Calculations on the La-Mg-Ag-Sn compound LaMgAgSn$_2$ in I-4m2, No. 119 with DFT (r2SCAN) yield a R at λ = 450 nm of 51 %, a R at λ = 550 nm of 52 %, a R at λ = 633 nm of 50 % and a R at λ = 650 nm of 50 %.